First-principles data

| Crystal | Space group | System | Theory | Remark | Result |
|---|---|---|---|---|---|
| C | Fd-3m, #227 | point defect Li<sub>C</sub>, charge -1, spin 1, about Cs symmetry, nucleus: C with 4 C at 1.53 to 1.55 Å, 4.48 Å from the atom with the most spin, mean of 2 alike | HSE06 | - | smallest-magnitude principal value of the ¹³C hyperfine tensor 7.18 MHz; ¹³C hyperfine principal value A<sub>2</sub> (intermediate in magnitude) 7.19 MHz; principal ¹³C hyperfine coupling constant of largest magnitude 11.7 MHz; core-polarization correction to the ¹³C Fermi-contact hyperfine coupling -1.33 MHz |
| zinc blende Al0.67Sc0.33N with C on 4.17% of the anion sites and O on 4.17% of the anion sites | - | σ = 0, single SQS configuration, Al<sub>32</sub>Sc<sub>16</sub>C<sub>2</sub>N<sub>44</sub>O<sub>2</sub> | r2SCAN | not checked against measurements | relative energy (wurtzite phase = 0) 120.5 meV per formula unit |
| amorphous SiO<sub>2</sub> surface with OSiMe3 and OH densities of 2.1 and 2.1 nm⁻², respectively | - | I atom (bonded to Hf; one of 4 alike) of intact adsorbed HfI4, surface coverage 0.69 nm⁻² | r²SCAN on r²SCAN+rVV10 geometries | one small patch, and a learned potential made the glass; the surface is metastable, as it has a lower form | ground-state q<sub>Bader</sub>(I) -0.56 e; net Bader charge of the core-ionized iodine atom, core-hole charge included 0.10 e; adsorbate Bader electron gain in the core-hole state (overstates charge transfer) 0.12; max–min spread in initial-state I 3d5/2 chemical shifts among like atoms 0.34 eV |
| bare TiN(100) | - | ordered monolayer of the amine C10H6F17N (R-NH2 → RNH2*, R = 1H,1H,2H,2H-perfluorodecyl), 3.74 molecules per nm², 2 per cell | optB88-vdW on rev-vdW-DF2 geometries | not checked against measurements | average reaction energy per adsorbate (uncoated surface and gas as reference, negative = favourable) -2.04 eV |
| first transition state in the aqueous cleavage of the Si-O bond of Si(OSiH3)2(O⁻)-OSiH3 (a cluster model of SiO2 in an alkali) by water (helped by H3PO4) | - | 3 further explicit waters, etchant at 1 mol/L, associative path; at this point: Si-O forms | ωB97M-V/SMD//B3LYP-D4 | - | WBI(Si–O_leaving) 0.62; central Si atomic charge (IAO) 1.88 e; leaving O atom charge (IAO) -1.02 e; Si-O WBO (bond being formed) 0.22 |
| extra iridium atom in amorphous SiO<sub>2</sub> with an OH content of one group per six Si atoms | - | charge state q = +3, lowest-energy site per supercell, averaged over supercells | r2SCAN | this method missed its lab check; the glass is a bond-switching model | d<sub>min</sub>(Ir–X), X = any neighbouring atom 2.05 Å |
| HfO2 | Pca21 | La on Hf's site next to Y on Hf's site, charge -1, spin 1/2, about C1 symmetry, nucleus: La with 8 O at 2.29 to 3.08 Å, part of the defect, 2.29 Å from the atom with the most spin | HSE06 | this charge is never the stable one; the electron may be partly the host's own; the isotropic part lacks core polarization | lanthanum-139 principal hyperfine constant closest to zero 92.1 MHz; ¹³⁹La A-tensor principal component (intermediate in magnitude) 92.6 MHz; eigenvalue of the ¹³⁹La hyperfine interaction tensor with the largest absolute value 259 MHz |
| CMo<sub>2</sub>(010) surface | Pbcn, #60 | ζ-Fe2N-type structure, axes a < c < b, 18.2 Å slab, relaxed in the 1×1 cell, cut between atomic planes 1.54 Å apart, with Mo and C outermost on both sides, for the Mo atom 1.49 Å below the outermost atom | r2SCAN | r2SCAN probably overstates the clean faces' magnetism | vertical shift from the bulk lattice site (positive towards the vacuum) 0.05 Å; magnitude of the lateral shift from the unrelaxed bulk position 0.06 Å; partial charge from Bader analysis 0.78 e; minimum Mo-C distance 2.122 Å |
| amorphous In-Ga oxide (In:Ga = 1:1) | - | In atom (bonded to 5 O at 2.11 to 2.24 Å), defect-free, quenched sample 7 | r²SCAN with semicore states | such values missed their lab check, which had only other elements; a learned potential made the glass | ¹¹⁵In C_Q 270 MHz |
| amorphous ternary oxide containing indium and zinc in a mole ratio of 2 to 1 | - | random atom, in the absence of defects | LAK ΔSCF on r²SCAN geometries | not checked against measurements; a learned potential made the glass | In 3d ⟨ΔE<sub>b</sub>⟩ over 16 sites (zero at the mean In binding energy of the film without defects) -0.06 eV; XPS binding-energy shift of In 3d from the indium average in the defect-free film (lowest value among 16 sites) -0.43 eV; maximum ΔE<sub>B</sub>(In 3d) over 16 sites, referenced to the mean for In in the defect-free film 0.58 eV; 1σ of the In 3d CLS (N = 16 sites) 0.27 eV; ΔE<sub>B</sub>(In 3d) relative to the In average in the defect-free film (mean of the 3 sites coordinated to 5 O) 0.10 eV; ΔE<sub>B</sub>(In 3d) relative to the In average in the defect-free film (mean of the 12 sites coordinated to 6 O) -0.15 eV |
| bare ZnO(10-10) in the wurtzite structure | - | ordered monolayer of the sulfonic acid C18H38O3S (R-SO3H → RSO3* + H*, R = octadecyl, H* on a surface anion) | rev-vdW-DF2 | not checked against measurements; a small difference, which magnifies errors | differential reaction energy per molecule from 2.39 to 2.98 molecules/nm² (negative = favorable) -4.2 eV; differential reaction energy per molecule from 2.98 to 3.98 molecules/nm² (negative = favorable) -3.6 eV |
| amorphous In-Ga-Zn oxide (In:Ga:Zn = 2:3:1) | - | O atom (bonded to 3 In and 1 Ga; 2.84 Å from the defect) at an O vacancy (charge +2; the missing O was bonded to 2 In, 1 Ga and 1 Zn; nearest metals In at 2.1 Å, Ga at 2.2 Å, In at 2.3 Å, Zn at 2.6 Å and In at 3.2 Å) | r2SCAN | not checked against measurements; a learned potential made the glass; without the cell's charged background, about 0.2 eV higher per unit of positive charge; with the core hole its sign may differ | initial-state ΔBE(O 1s) vs. the O mean in the defect-free film 1.24 eV; ΔE<sub>B</sub>(O 1s, initial state) with respect to the same site in the defect-free cell 0.25 eV |
| pristine (111) facet of Ni | - | ordered monolayer of the thiol C18H38S (R-SH → RS* + ½ H2, R = octadecyl), 4.81 molecules per square nanometre, with 1 in the computational cell | BEEF-vdW on rev-vdW-DF2 geometries | this kind of calculation missed its lab check; such changes were mostly too negative | overlayer-induced change in work function ΔW -1.69 eV |
| a free-standing (100) film of 6 cation layers cut from rutile (P42/mnm) SnO2 | - | 2×1 cell, with 2 NH3 taken up on each face per 30 Å² cell | r²SCAN on r²SCAN+rVV10 geometries | not checked against measurements; sensitive to the arrangement of H | magnitude of the vacuum potential step across the slab 0.02 eV |
| O-site C with added F close to the a-HfO<sub>2</sub>/a-InGaZnO<sub>4</sub> interface | - | 6.1 Å deep in a-InGaZnO<sub>4</sub>, measured from interface 1 | HSE06 | one site in one model; this method missed its lab check | A<sub>iso</sub>(C-13) at the site of maximum spin density, q = +4 552.3 MHz |
| O<sub>3</sub>/Nb(110), clean surface | - | coverage 0.81 per nm², reacted: split into 3 × O (on Nb), 2 O-O bonds opened | rev-vdW-DF2 | the same calculation in r2SCAN+rVV10 missed its lab check | reactive adsorption energy E<sub>ads</sub> vs. gas-phase adsorbate (more negative = stronger binding) -16.02 eV |
| the aqueous cleavage of the Ge-Si bond of GeH2F-SiH3 (a cluster model of SiGe) by F⁻ | - | 3 further explicit waters, etchant at 1 mol/L, direct path with no adduct | ωB97M-V/SMD//B3LYP-D4 | this method missed its lab check; the change with temperature is unreliable; ωB97M-V's barriers for Ge and SiGe are far above those from measured etch rates | Δ‡G at 80 °C (greatest increase from the reactants or any preceding local minimum) 153.2 kJ/mol; log10 k (Eyring, per bond, k in s⁻¹, 80 °C, 1 M etchant) -9.8 |
| aqueous cleavage of the Si-O bond of SiF-O at a corner of the prism Si6O9, on the edge between its two triangles, whose other corners bear H (a cluster model of SiO2) by OH⁻ | - | 3 additional explicit water molecules, 1 M etchant, associative mechanism | ωB97M-V/C-PCM//B3LYP-D4 | this method missed its lab check | Δ‡G at 25 °C (greatest increase from the reactants or any preceding local minimum) 47.5 kJ/mol; log10 k (Eyring, per bond, k in s⁻¹, 25 °C, 1 M etchant) 4.5 |
| interstitial hydrogen in amorphous tin zinc oxide (Sn:Zn = 1:1) | - | - | HSE06 (relaxed in HSE06) | a learned potential made the glass; not checked against measurements; some of its traps are shallow in r2SCAN, and may ionise in a larger cell | standard deviation over sites of the energy difference ΔE (hydroxyl adjacent to two trapped electrons minus hydride) at charge -1 0.31 eV |
| O-precovered Ru(0001) (0.25 ML, hcp sites, 2×2) | - | C atom (bonded to 2 H and 2 C; one of 2 alike) of intact adsorbed BuSH, surface coverage 0.99 nm⁻² | PBEsol ΔSCF on r²SCAN+rVV10 geometries | not checked against measurements; the hole is probably overscreened in this small cell | core-level C 1s binding-energy shift (relative to C bonded to 2 H and 2 C in gaseous BuSH, the lower in binding energy of 2 such, after adding the adsorbate-free surface's work function) -0.70 eV |
| NV<sub>2</sub> | P-31m, #162 | vacancy-mediated migration of zirconium, V-site substitutional–vacancy pair, vacancy also on the V site | PBEsol on r²SCAN geometries | not checked against measurements; activation energies built on it missed their lab check | E<sub>m</sub> along [001] 2.70 eV; E<sub>m</sub> (3D), upper bound 2.75 eV; energy of the highest solute–vacancy exchange transition state above the lowest-energy solute–vacancy pair 1.84 eV |
| bare β-Si<sub>3</sub>N<sub>4</sub> (0001) surface | - | C atom (in C2H6N; bonded to 3 H and N; 2.3 Å above the adsorbate-free surface's top heavy atom) of reacted Ti(NMe2)4 (split into C6H18N3Ti (on N and Si) and C2H6N (on Si)), surface coverage 0.67 nm⁻² | PBEsol ΔSCF on r²SCAN+rVV10 geometries | its lab check passed, but had no case like this; the surface is metastable, as it has a lower form; other products may be lower | binding energy E<sub>b</sub> of the carbon 1s level with respect to the vacuum level of the surface without adsorbates (calibrated to one measured line) 291.00 eV |
| baddeleyite (O<sub>2</sub>Zr) | - | point defect Sn<sub>Zr</sub>, total magnetic moment 0 μB for q = 0 and 1 μB for q = -1 | r2SCAN | one charge is never the lowest (negative U); this method missed its lab check | ε(0/-) − E<sub>v</sub> 3.90 eV; E<sub>c</sub> − ε(0/-) 0.25 eV |
| clean 4H-SiC(11-20) | - | etch step PF3(g) → F (on 1 Si) + PF2 (on 1 C) (PF3 breaking its P-F bond), 1.07 nm² supercell | ωB97M-V//r²SCAN+rVV10 | not checked against measurements | adsorption energy before reaction (negative if bound) -0.70 eV; product energy with respect to the separated reactants -2.64 eV |
| unfunctionalized RuAl(110) | - | ordered monolayer of the sulfonic acid C18H38O3S (R-SO3H → RSO3* + ½ H2, R = octadecyl), 3.19 molecules per square nanometre, with 2 in the computational cell | optB88-vdW on rev-vdW-DF2 geometries | not checked against measurements; r2SCAN+rVV10's magnetism here may be an artefact; noisy by about 0.05 eV | work function of the bare surface 4.92 eV |
| bilayer of a-ZrO<sub>2</sub> on top of a-SiO<sub>2</sub> | - | Zr atom (bonded to 7 O at 2.00 to 2.57 Å; 4.2 Å from the defect's centre; 2.9 Å into the amorphous ZrO2 from the interface) at interstitial H (charge -1; 3.1 Å into the amorphous ZrO2 from the interface) in a stack | HSE06 ΔSCF | atoms' shifts narrowly missed their lab check; one small model of the interface | Zr 3d binding energy shift with respect to the same atom without the defect -0.06 eV |
| Al(iPr-amd)I2 adsorbed on Al/Cu-terminated θ-CuAl2(101) | - | iPr-amd: N,N'-diisopropylacetamidinate | rev-vdW-DF2 | this method missed its lab check; some starts fell apart, so it may be short-lived | adsorption energy E<sub>ads</sub> (negative = bound) -1.34 eV; formation energy E<sub>f</sub> with respect to solid aluminum and gaseous CH<sub>4</sub>, NH<sub>3</sub>, HI and H<sub>2</sub> 1.91 eV |
| second transition state in the aqueous cleavage of the B-O bond of BF2-OSi(OH)3 (a cluster model of borosilicate glass) by OH⁻ with N(CH3)4⁺ | - | 3 further explicit waters, etchant at 1 mol/L, its parts already together, associative path; at this point: 3 H transfers | B3LYP-D4/C-PCM | - | r(B–O_leaving) 1.589 Å; imaginary-mode frequency ν<sub>i</sub> (magnitude) 658 cm-1 |
| the gas-phase dissociative electron attachment e⁻ + Ni(OH)(dmamp) → Ni(OH) + dmamp⁻ | - | dmamp: 1-dimethylamino-2-methyl-2-propoxo | r²SCAN-D4//ωB97X-D3(BJ) | not checked against measurements | 0 K thermochemical limit for the reaction 2.77 eV |
| hafnon (HfO<sub>4</sub>Si) | - | point defect Ti<sub>Hf</sub>, total magnetic moment 1 μB for q = -1 and 2 μB for q = -2 | r2SCAN | - | offset ΔQ of the potential energy curve minima for charge states -1 and -2 2.12 amu^½ Å; peak atomic displacement for the -1/-2 charge-state pair 0.27 Å |
| otherwise H-saturated Si(001)(2×1) containing rebonded SB steps | - | reaction SiH3Cl(g) → SiH2Cl* + H* (dissociative adsorption) at the two atoms of the upper terrace's last dimer (bare Si and bare Si), 4.73 nm² supercell | r²SCAN+rVV10 | - | Si-Si internuclear distance across the new bond in the optimized product structure 2.33 Å; d(H-Si) of the new bond, product 1.50 Å |
| NTa | Fm-3m, #225 | unsupported 3.08-nm-thick nanosheet with (100) faces, made, 14-layer slab | r2SCAN | not checked against measurements; partly reconstructed from the ideal cut | energy per atom relative to the bulk crystal at 0 K -0.026 eV/atom; excess energy normalized by the nominal surface area at 0 K -0.61 J/m² |